Computed values

| Compound | Symmetry | Case | Theory | Remark | Result |
|---|---|---|---|---|---|
| zircon ScVO4 | - | - | an independent-particle absorption spectrum (r2SCAN, shifted to HSE06's gap) | - | photon energy at which absorption reaches 1 per μm 4.66 eV; electronic permittivity by independent particles 4.65; long-wave birefringence by independent particles 0.165; long-wave refractive index by independent particles 2.16; birefringence at 589 nm, if that lies below the direct gap 0.181; refractive index at 589 nm, if that lies below the direct gap 2.22 |
| Cs2Te3 | Cmc21 | - | r2SCAN+rVV10 with independent particles and HSE06's gap, where absorption reaches 1 per μm | by direct transitions alone, 0.10 eV above the indirect gap | photon energy at which absorption reaches 1 per μm 1.27 eV |
| GaSCl | Pnnm | - | an independent-particle absorption spectrum (r2SCAN+D4, shifted to HSE06's gap) | - | photon energy at which absorption reaches 1 per μm 4.44 eV; electronic permittivity by independent particles 4.16; spread of the onset of absorption between polarisations 0.03 eV; calculated height of the onset of absorption above the band gap 0.11 eV |
| TlBiSe2 | R-3m | gap: HSE06, wavelength: 589, thickness: 500 | r2SCAN with independent particles and HSE06's gap, where absorption reaches 1 per μm | - | photon energy at which absorption reaches 1 per μm 1.11 eV |
| RbICl | I4/mmm | gap: HSE06, wavelength: 589, thickness: 500 | r2SCAN+rVV10 with independent particles and HSE06's gap, where absorption reaches 1 per μm | by direct transitions alone, 0.67 eV above the indirect gap | photon energy at which absorption reaches 1 per μm 3.50 eV |
| SnAs2Te3I2 | R-3m | - | r2SCAN+rVV10 with independent particles and HSE06's gap, where absorption reaches 1 per μm | by direct transitions alone, 0.09 eV above the indirect gap | photon energy at which absorption reaches 1 per μm 0.95 eV |
| CsKAsP2 | Fmmm | - | r2SCAN+rVV10 with independent particles and HSE06's gap, where absorption reaches 1 per μm | by direct transitions alone, 0.30 eV above the indirect gap | photon energy at which absorption reaches 1 per μm 1.23 eV |
| Cs2GaBiH2 | Imm2 | - | r2SCAN+rVV10 with independent particles and r2SCAN+rVV10's gap, where absorption reaches 1 per μm | by direct transitions alone, 0.15 eV above the indirect gap | photon energy at which absorption reaches 1 per μm 1.69 eV |